First-principles data

According to r2SCAN meta-GGA, tetragonal GaLaSr2S5 in I4/mcm, No. 140 has a ρ of 4.31 g cm⁻³, an energy relative to competing phases of 107 meV per atom and a cohesive energy Ec of 4.75 eV/atom.

According to r2SCAN+rVV10, tetragonal PdNi2Fe2As4 in P4/mmm, No. 123 has a ρ of 7.90 g cm⁻³, an energy relative to competing phases of 206 meV per atom, a cohesive energy Ec of 4.10 eV/atom and a density of states at the Fermi level of 0.51 per eV per atom.

According to r2SCAN meta-GGA, tetragonal HfCuF2 in I-4, No. 82 has a ρ of 8.88 g cm⁻³, an energy relative to competing phases of 148 meV per atom, a cohesive energy Ec of 5.47 eV/atom and a density of states at the Fermi level of 0.23 per eV per atom.

At the DFT (PBEsol) level, TiGe in Pnma shows a ρ of 6.41 g cm⁻³, an energy relative to competing phases of 31 meV per atom and a density of states at the Fermi level of 0.23 per eV per atom. In experiments on TiGe (orthorhombic, Pmm2), the density is 5.86 g/cm³.

According to r2SCAN+rVV10, monoclinic BiSb2Se5 in C2/m, No. 12 has a ρ of 6.22 g cm⁻³, an energy relative to competing phases of 49 meV per atom and a cohesive energy Ec of 2.97 eV/atom.

According to r2SCAN meta-GGA, triclinic TiRhCu2O6 in P-1, No. 2 has a ρ of 5.92 g cm⁻³, a cohesive energy Ec of 5.01 eV/atom and a density of states at the Fermi level of 0.183 per eV per atom.

According to r2SCAN+rVV10, cubic Bi3SnIn5 in P-43m, No. 215 has a ρ of 6.86 g cm⁻³, an energy relative to competing phases of 61 meV per atom, a cohesive energy Ec of 2.65 eV/atom and a density of states at the Fermi level of 0.14 per eV per atom.

At the r2SCAN meta-GGA level, orthorhombic Zr2Ge3 in Immm, No. 71 shows a ρ of 7.07 g cm⁻³, an energy relative to competing phases of 67 meV per atom, a cohesive energy Ec of 5.26 eV/atom and a density of states at the Fermi level of 0.16 per eV per atom.

According to r2SCAN+rVV10, AgHgBr3 in Cm has a ρ of 6.57 g cm⁻³ and a cohesive energy Ec of 2.14 eV/atom.

According to r2SCAN meta-GGA, orthorhombic Fe4W in Fmmm, No. 69 has a ρ of 10.64 g cm⁻³, a cohesive energy Ec of 5.22 eV/atom and a density of states at the Fermi level of 0.714 per eV per atom.

At the r2SCAN+rVV10 level, Ag3ScZrTe5 in P21/m shows a ρ of 6.94 g cm⁻³, an energy relative to competing phases of 23 meV per atom and a cohesive energy Ec of 3.91 eV/atom.

At the r2SCAN meta-GGA level, cubic PdFe15 in Pm-3m, No. 221 shows a ρ of 8.19 g cm⁻³, an energy relative to competing phases of 1 meV per atom, a cohesive energy Ec of 4.65 eV/atom and a density of states at the Fermi level of 0.66 per eV per atom.

According to r2SCAN+U, triclinic WMn2O5 in P-1, No. 2 has a ρ of 6.68 g cm⁻³ and an energy relative to competing phases of 30 meV per atom.

According to r2SCAN+rVV10, cubic Pd3NdH4 in Pm-3n, No. 223 has a ρ of 9.14 g cm⁻³, an energy relative to competing phases of 62 meV per atom and a density of states at the Fermi level of 0.15 per eV per atom.

According to r2SCAN meta-GGA, CaRuSiSe5 in Pc has a ρ of 4.76 g cm⁻³, an energy relative to competing phases of 55 meV per atom and a cohesive energy Ec of 4.13 eV/atom.

According to r2SCAN meta-GGA, rhombohedral Ca7B2 in R-3, No. 148 has a ρ of 1.59 g cm⁻³, an energy relative to competing phases of 280 meV per atom, a cohesive energy Ec of 2.85 eV/atom and a density of states at the Fermi level of 0.68 per eV per atom.

According to r2SCAN+rVV10, monoclinic TlRbS3 in P21, No. 4 has a ρ of 4.28 g cm⁻³, an energy relative to competing phases of 63 meV per atom and a cohesive energy Ec of 3.07 eV/atom.

At the r2SCAN meta-GGA level, SrMgGe2 in Pnma shows a ρ of 4.45 g cm⁻³, a cohesive energy Ec of 3.34 eV/atom and a density of states at the Fermi level of 0.212 per eV per atom.

At the r2SCANh level, orthorhombic Sc2LiO3 in Cmcm, No. 63 shows a ρ of 3.95 g cm⁻³ and an energy relative to competing phases of 51 meV per atom.

According to r2SCAN meta-GGA, Ba3Mn4Cd2As4 in I4/mmm has a ρ of 5.68 g cm⁻³, an energy relative to competing phases of 51 meV per atom, a cohesive energy Ec of 3.32 eV/atom and a density of states at the Fermi level of 0.35 per eV per atom.

At the r2SCAN meta-GGA level, HfWSi in Pnma shows a ρ of 13.17 g cm⁻³, an energy relative to competing phases of -35 meV per atom, a cohesive energy Ec of 7.02 eV/atom and a density of states at the Fermi level of 0.36 per eV per atom.

At the r2SCAN meta-GGA level, orthorhombic Ge2C in Cmmm, No. 65 (no spin) shows a ρ of 4.58 g cm⁻³ and a cohesive energy Ec of 5.04 eV/atom.

According to r2SCAN+rVV10, orthorhombic ordered Bi2Te0.5S2.5 in Cmc21, No. 36 has a ρ of 6.93 g cm⁻³, an energy relative to competing phases of 20 meV per atom and a cohesive energy Ec of 3.21 eV/atom.

According to r2SCAN meta-GGA, monoclinic AlInB2O6 in C2/c, No. 15 has a ρ of 5.16 g cm⁻³ and a cohesive energy Ec of 6.11 eV/atom.